GaPd6Te [P4/mmm] by GGA-PBEsol => E_form -0.36 eV atom⁻¹